DFT results

crystal  space group  system  functional  result
tetragonal Tb<sub>5</sub>SnTe<sub>4</sub>  I4/m  -  r2SCAN+rVV10  modulus of rigidity 35 GPa; elastic modulus 89 GPa
monoclinic Ga<sub>24</sub>HfSi<sub>5</sub>O<sub>48</sub>  P2/m  (101) face  r2SCAN  surface formation energy 0.85 J m-2